First-principles data

Q: What does SCAN give for Zr2Ti4TaMoGe4 (I4mm)?
A: The density of states within about 0.4 eV of the Fermi level is 0.692 states/eV per atom.

Q: What does HSE give for a neutral Ag-on-In antisite (Ag_In) in Ca2AgIn (Fm-3m, #225) (simulation box of 32 atoms)?
A: The density of states within about 0.4 eV of the Fermi level is 0.497 states/eV per atom.